First-principles data

potassium scandium indium bromide KScIn₂Br₆ (No. 148) / DFT-HSE06 / computed smallest direct band-gap energy Eg,dir: 3.58 eV / computed band-gap energy (incl. SOC): 3.57 eV
LaY(AsO₄)₂ (No. 82) / DFT-HSE06 / computed smallest direct band-gap energy Eg,dir: 6.12 eV / computed band-gap energy (incl. SOC): 6.11 eV
Ga₂TeS₂ (No. 9) / DFT-HSE06 / computed smallest direct band-gap energy Eg,dir: 1.39 eV / computed band-gap energy (incl. SOC): 1.32 eV / computed smallest same-k valence-to-conduction gap with SOC: 1.38 eV
calcium aluminum oxide CaAl₄O₇ (No. 15) / DFT-HSE06 / computed smallest direct band-gap energy Eg,dir: 5.83 eV / computed band-gap energy (incl. SOC): 5.83 eV